{"compound": "monoclinic BaYCoMnO5", "space_group": "Cm, no. 8", "method": "r2SCAN+U", "volume magnetization μ0M [T]": 0.16, "degree of spin polarisation at the Fermi energy [%]": 39}
{"compound": "tetragonal CrSnF4", "space_group": "I4_1md, no. 109", "method": "r2SCAN+U", "volume magnetization μ0M [T]": 0.50}